Task: estimate the binary-encounter-Bethe (BEB) theory on G0W0 levels//ωB97X-D3(BJ) result for gaseous AlMe2(iBu) (name: isobutyldimethylaluminium) (remark: this method missed its lab check).
Answer: total electron ionization (EI) cross-section maximum 22.0 Å²

Q: What does binary-encounter-Bethe (BEB) theory on Hartree-Fock orbitals with an ωB97M-V threshold give for gaseous BMe2Cl (name: chlorodimethylborane) (remark: this method missed its lab check)?
A: The total electron ionization (EI) cross-section maximum is 10.7 Å².